First-principles data

When a P atom occupying a C lattice site paired with a vanadium atom occupying a Si lattice site in 4H-carborundum in P63mc, no. 186 (4H polytype, charge +1, spin 1/2, on the quasi-cubic site of C and the quasi-cubic site of Si, about Cs symmetry, nucleus: V with 4 C at 1.89 to 2.40 Å, 1 P at 2.31 Å and 1 Si at 2.63 Å, part of the defect and with the most spin) is calculated with PBEsol on HSE06 geometries, the net spin within the atom's Voronoi cell is 0.822 electrons.

When a Sc atom occupying a Hf lattice site paired with a H interstitial in monoclinic hafnium dioxide (charge -1, spin 1/2, about C1 symmetry, nucleus: Hf with 7 O at 2.04 to 2.24 Å, 3.38 Å from the atom with the most spin) is calculated with hybrid DFT (HSE06) (remark: this charge is never the stable one), the net spin within the atom's Voronoi cell is 0.023 electrons, the s contribution to the site's PAW-sphere spin magnetisation is 0.001 electrons and the d-projected spin magnetization within the atom's PAW sphere is 0.022 electrons.

When a Cu atom occupying a Hf lattice site in zircon-type hafnium orthosilicate (charge -2, spin 1/2, about C2v symmetry, nucleus: Si with 4 O at 1.62 to 1.64 Å, 3.51 Å from the atom with the most spin, mean of 2 alike) is calculated with DD-PBE0 on HSE06 geometries, the net spin within the atom's Voronoi cell is 0.003 electrons.